Simulation summary

Eu3Rh4Pb13 (Pm-3n)
functional: DFT (r2SCAN)
magnetisation: 0.16 T
spin polarisation at Fermi level: 6 %

VPd5P (P4/mmm)
functional: DFT (r2SCAN)
magnetisation: 0.24 T
spin polarisation at Fermi level: 58 %

Ti2Ni9Pt (P4/mmm)
functional: DFT (r2SCAN)
magnetisation: 0.12 T
spin polarisation at Fermi level: -59 %

CaPuCl6 (R-3)
functional: r²SCAN+U
magnetisation: 0.20 T

RbCd3(CO3)4 (R32)
functional: DFT (r2SCAN)
magnetisation: 0.045 T
spin polarisation at Fermi level: -100 %

Mn7Ti(PO4)12 (P1)
functional: r²SCAN+U
magnetisation: 0.015 T
spin polarisation at Fermi level: -97 %

Tl3CeAc2Se6 (C2/m)
functional: r²SCAN+rVV10
magnetisation: 0.030 T

EuYTl2 (P4/mmm)
functional: DFT (r2SCAN)
magnetisation: 0.71 T
spin polarisation at Fermi level: 21 %

Zr4V3Mn5 (Amm2)
functional: DFT (r2SCAN)
magnetisation: 0.28 T
spin polarisation at Fermi level: -14 %

Fe2Pd8Pt (C2/m)
functional: DFT (r2SCAN)
magnetisation: 0.71 T
spin polarisation at Fermi level: -55 %

Cr2CoRu (Pmmm)
functional: DFT (r2SCAN)
magnetisation: 0.68 T
spin polarisation at Fermi level: 3 %

CsKNpS3 (C2/c)
functional: r²SCAN+rVV10
magnetisation: 0.17 T

La2CoRu2 (Immm)
functional: DFT (r2SCAN)
magnetisation: 0.32 T
spin polarisation at Fermi level: -53 %

Ba2CrTe3 (Pnma)
functional: r²SCAN+rVV10
magnetisation: 0.22 T
spin polarisation at Fermi level: 100 %

Ni6SnTe2 (I4mm)
functional: DFT (r2SCAN)
magnetisation: 0.018 T
spin polarisation at Fermi level: 12 %

Cs2PaI4Cl2 (C2/m)
functional: r²SCAN+rVV10
magnetisation: 0.031 T